Simulation summary

Crystal	Symmetry	Method	Remark	Formation energy from the elements [eV per atom]
BiZrHf	#62	SevenNet-l3i5 (machine-learned potential)	-	-0.2
SrPSe3	#14	vdW-DF3-opt1	doubtful: it includes the strain energy of another functional's geometry	-1.0
Mo5V2	#12	PET-OMAD-S (machine-learned potential)	-	-0.1
Cd2Pb4Se5Te	#164	optB88-vdW	-	-0.6
Zn7Ag2Ca3	#166	SevenNet-0 (machine-learned potential)	-	-0.3
AgGaOS	P21/c	GGA-PBEsol	-	-0.9
WMo3S3Te5	Pm	LDA	doubtful: it includes the strain energy of another functional's geometry	-0.5
Nb2TaSe6H3	#8	LDA	-	-0.8
Hf2CSb	#166	r2SCAN+rVV10	-	-0.8
Rh2CoS4	#227	r²SCAN	-	-0.6
Ag2GeTe3	#36	r²SCAN	-	-0.1
RuSn4P4	#1	GGA-PBEsol	-	-0.2